MgCu$_2$Ga (P4/mmm)
functional: DFT (PBEsol)
remark: without LO-TO splitting
highest phonon wavenumber at q = 0 (without LO–TO splitting): 302 cm^-1

Sn$_3$Ge$_2$Si$_3$ (Cm)
functional: r²SCAN+rVV10
cell volume per atom: 25.8 Å³ per atom